Calculated properties

At the r2SCAN+rVV10 level, a surface Al atom (bonded to 3 O, and to O of the adsorbate; 0.3 Å above the adsorbate-free surface's top heavy atom) beside intact adsorbed CO2 on bare α-Al2O3(0001) (coverage 0.73 per nm²) shows a minimum Al–O bond length of 1.71 Å, a longest Al-O bond distance of 1.74 Å and an aluminum–oxygen bond distance to the adsorbate of 2.01 Å.